Calculated properties

According to DFT (LDA), a 2D sheet of SnPtS4 (P2/m, #10) (1L) has an E_vac − E_CBM of 5.13 eV.